Simulation summary

When Na₅SnP₃ in P2₁/c, monoclinic is calculated with r²SCAN, the distance to the next valence band is 0.00 eV.

We ran r²SCAN on Pb₅(PO₄)₃I in P6₃/m, hexagonal and found that its distance to the next valence band is 0.79 eV.